HfO2:Al,F (P21/c monoclinic) with 12.5% cation-site Al and 6.25% anion-site F, stress-free, one quasi-random Hf28Al4O60F4 cell / DFT-HSE06 (remark: not checked against measurements) / calculated E_gap (counting any defect levels): 5.92 eV
a 5-layer stack of WS2 in AbA BcB CaC BcB AbA stacking, sites lettered from the bottom, anions in capitals / HSE06 on r²SCAN+rVV10 geometries (remark: not checked against measurements) / calculated E_gap: 1.66 eV
2D Ga2S3 monolayer of the α-In2Se3 structure type, at -1% biaxial strain, relaxed from a polar start, fourfold metal below and sixfold above / HSE06 on r²SCAN+rVV10 geometries (remark: not checked against measurements) / calculated E_gap: 2.71 eV
rs-MgO (16-f.u. supercell, 1 Mg replaced with Be), (111) film at 0% biaxial strain, space group R3m / HSE06 on r²SCAN+rVV10 geometries (remark: not checked against measurements) / calculated E_gap: 6.52 eV
rutile modification of TiO2, (110) film strained 25% of the way to the lattice of RuO2, space group Cmmm / HSE06 on r²SCAN+rVV10 geometries (remark: not checked against measurements; its symmetry isn't settled) / calculated E_gap: 3.39 eV
Er-substituted m-phase Hf0.5Zr0.5O2 (P21/c) with an Er cation fraction of 18.8% and a compensating O-vacancy fraction of 4.69%, stress-free, one quasi-random Hf13Zr13Er6O61 cell / DFT-HSE06 (remark: not checked against measurements; 4f levels left out) / calculated E_gap (counting any defect levels): 5.25 eV
rutile TiO2 supercell (8 formula units) with 2 Ta substituting for Ti and 2 N for O, lowest arrangement found, stress-free, space group P1 / HSE06 on r²SCAN+rVV10 geometries (remark: not checked against measurements) / calculated E_gap: 3.07 eV
RP Ca2TiO4, (001) film at -2% biaxial strain, space group Pbca / DD-PBE0 on r²SCAN+rVV10 geometries (remark: not checked against measurements) / calculated E_gap: 4.39 eV